Ir3Rh3Pt2Al8 (Fmm2) (Fmm2 site ordering, fraction of unlike pairs = 43%) was studied in r2SCAN+SOC (remark: doubtful: it includes the strain energy of another functional's geometry), where its energy relative to the Fmm2 order with 57% unlike pairs equals -2.245 meV/atom.